Computed values

Formula & System & Functional & Remark & Result \\
\hline
CCHCHCCHC on Ru(0001) & - & rev-vdW-DF2 & - & q$_{ads}$ (Bader) -1.33 e; adsorption-induced work function change at a coverage of one adsorbate per 1.02 nm² -0.52 eV; top harmonic vibrational frequency of the adsorbed species 3050 cm⁻¹ \\
hexafluorobutadiene adsorbed on Si(100)-(2×1), with one Cl on each dimer atom & undissociated, 0.85 molecules/nm² & r2SCAN+rVV10 & - & adsorbate net charge from Bader analysis -0.01 e; adsorption-induced change in vacuum level, ΔE$_{vac}$ -0.03 eV \\
benzaldehyde adsorbed on TiN(111), with a full layer of NH in the places of the next N & undissociated, 1.08 molecules/nm² & r2SCAN+rVV10 & an idealized termination & adsorbate net charge from Bader analysis -0.20 e; adsorbate-induced work-function shift, Δφ 0.50 eV \\
adsorbed CH$_2$C(CH$_2$)N on the Ni-terminated (100) surface of δ-Ni$_2$Si (axis convention b < a < c) & - & rev-vdW-DF2 & - & q$_{ads}$ (Bader) -1.22 e; adsorption-induced work function change at a coverage of one adsorbate per 1.05 nm² -0.24 eV; top harmonic vibrational frequency of the adsorbed species 3106 cm⁻¹ \\